DFT results

reaction Pt(MeCp)(CH3)3* → Pt(CH3)3* + (MeCp)* on Si-terminated PtSi(011) (axes b < a < c) | RPBE//rev-vdW-DF2 (remark: further bonds break past the saddle) | activation energy (E_a) relative to the adsorbed reactant state: 0.99 eV | E_TS relative to the gas-phase reactant: 1.05 eV
MoF6* → MoF5* + F* on Mo(110) precovered with 14.3 Zn/nm², surface cell area 1.12 nm² | rev-vdW-DF2 (remark: this method missed its lab check on clean surfaces' barriers; DFT didn't follow the whole path) | activation energy (E_a) relative to the adsorbed reactant state: 0.84 eV | E_TS relative to the gas-phase reactant: -0.76 eV
ring-opening reaction of cyclo[C(CH2CH3)(O)CHCHCHCH]* to adsorbed CH3CH2C(O)CHCHCHCH over Co(0001) | r²SCAN+rVV10//rev-vdW-DF2 (remark: the same calculation in rev-vdW-DF2 missed its lab check) | activation energy (E_a) relative to the adsorbed reactant state: 0.64 eV
SiHI2* → SiHI* + I* on C49 TiSi2(021) (Si-terminated, a < c < b setting) | optB88-vdW//rev-vdW-DF2 (remark: the same calculation in rev-vdW-DF2 missed its lab check; the surface itself rearranges; the saddle has no imaginary mode on a rigid slab) | activation energy (E_a) relative to the adsorbed reactant state: 0.02 eV